Calculated properties

With rev-vdW-DF2, we obtain for the splitting of CH$_3$NH* into CH$_3$* and NH* on the TaSi$_2$(10-12) surface with silicon as the outermost layer (remark: this method missed its lab check; the surface itself rearranges) an activation barrier relative to the adsorbed reactant of 2.16 eV. Calculations on an O atom (bonded to 2 In and 2 Zn at 1.97 to 2.15 Å) in amorphous InGaZnO_x (In/Ga/Zn molar ratio 5/1/6) (quenched, defect-free, sample ID 2) with r²SCAN with semicore states (remark: such values missed their lab check; a learned potential made the glass; the sign means little, as η is near 1) yield a ¹⁷O quadrupole coupling C_Q (eQV_zz/h) of -2.17 MHz. Calculations on Co substituting for Zn at the (111) coherent twin boundary in zinc selenide (ZnSe) (space group F-43m, No. 216) (rotational twin, defect charge q = 0) with r²SCAN (remark: not checked against measurements) yield an E$_{seg}$ at the site nearest the fault plane, negative for binding of 0.016 eV, a ΔE$_{seg}$ (most favorable site near the fault, negative = segregation favored) of 0.000 eV and a Δγ per 1% of sites (dilute random solution estimate) of 0.2 mJ/m². Calculations on fluorine substituting for oxygen in amorphous indium gallium zinc oxide (In:Ga:Zn = 2:3:1) (relative to half a molecule each of F$_2$ and O$_2$, electron chemical potential at the CBM, O site with original nearest neighbours Ga at 1.86, 1.87 Å and In at 2.30 Å) with HISS (remark: a learned potential made the glass; not checked against measurements; one site in one model) yield an E$_{form}$, charge state +1 of -0.28 eV and an E$_{form}$, charge state -1 of 0.23 eV. With r²SCAN+rVV10, we obtain for an O atom (bonded to 2 O) of intact adsorbed O3 on NH$_2$/NH-terminated a-Si$_3$N$_4$ (4.3 NH$_2$ nm⁻², 4.3 NH nm⁻²) (coverage 0.86 × 10¹⁴ cm⁻²) (remark: one small patch, and a learned potential made the glass; the surface is metastable, as it has a lower form; at best metastable, as a reacted form is lower) a min. O-O bond distance of 1.39 Å, a d$_{max}$(O–O) of 1.53 Å and a z − z(top heavy atom of the adsorbate-free surface) of 0.6 Å. Calculations on SiCl4 adsorbed on GaAs(110), with one OH on each top Ga and one H on each top As (coverage 0.74 per nm², reacted: split into SiOHCl3 (with OH from the surface, unbound) and Cl (on Ga), 1 Si-Cl bond opened) with r²SCAN+rVV10 (remark: not checked against measurements; the surface is metastable, as it has a lower form; other products may be lower) yield an adsorption energy with surface reaction, referenced to the gas-phase molecule (exothermic negative) of -1.88 eV. Calculations on the initial uptake of Mo(CO)6 after the inhibitor 1,3-dimethylimidazol-2-ylidene (100 Pa; a layer with a one-molecule gap in each cell wherever it stays) on pristine W(110) compared with an amorphous Si$_3$N$_4$ surface carrying 4.3 NH$_2$ and 4.3 NH groups per nm² (precursor partial pressure 10 Pa) with transition-state theory on optB88-vdW//r²SCAN+rVV10 (no better than guessing on published processes) (remark: r2SCAN+rVV10 missed its lab check on sticking probabilities; first steps on ideal surfaces, not a film's selectivity; one patch of a glass that a learned potential made; the slab has a lower form; this approach missed its lab check on selectivity; uptake on W(110) may be too high) yield an orders of magnitude by which uptake on W(110) is faster than on Si$_3$N$_4$ at 150 °C of 10.4, an orders of magnitude by which uptake on W(110) is faster than on Si$_3$N$_4$ at 250 °C of 9.2 and an orders of magnitude by which uptake on W(110) is faster than on Si$_3$N$_4$ at 350 °C of 8.4. With r²SCAN with HSE06 band edges, we obtain for $\mathrm{Zr_{Si}}$ in diamond cubic silicon (space group Fd-3m, No. 227) (best-case growth conditions for incorporation, μ_Zr = -1.99 eV and μ_Si = 0 eV with the elemental standard states as zero) (remark: not converged with the cell's size; not checked against measurements) an energy of formation for net charge +1 with the electron chemical potential at the VBM of 3.69 eV.